Q: What does RPBE on r2SCAN+rVV10 geometries give for a polar tetragonal (P4mm) BaTiO3(001) slab between the (001) faces of two short-circuited platinum electrodes (17 cation planes thick, ending in TiO2, fcc Pt strained to fit the film, abrupt single-domain model, with Sn in place of all the outermost cations at its top interface, polarized toward the top interface, reached by spontaneous reversal from the opposite polarity) (remark: the same calculation in HSE06 missed its lab check)?
A: The electron barrier (interface that the polarization points away from) is 0.38 eV, the electron barrier (interface that the polarization points toward) is 1.35 eV, the hole barrier (interface that the polarization points away from) is 1.55 eV and the hole barrier (interface that the polarization points toward) is 0.58 eV.

Task: estimate the binary-encounter-Bethe (BEB) theory on G0W0 levels//ωB97X-D3(BJ) result for gaseous HfF4(OH2) (name: aquatetrafluorohafnium) (remark: not checked against measurements).
Answer: peak total electron-impact ionization cross section 10.8 Å² and electron energy at the peak of the ionization cross section 110 eV

Task: estimate the r2SCAN meta-GGA result for B bound to the Si vacancy in tantalum silicide (TaSi2) [P6_222] (B next to 7 Si and 5 Ta).
Answer: Bader charge of B -0.77 e and Bader volume of B 11.7 Å³

Task: estimate the r2SCAN meta-GGA result for In at the Co position in cobalt silicide (CoSi2) [Fm-3m] (remark: not checked against measurements).
Answer: solution energy (against bulk In and bulk Co) 3.97 eV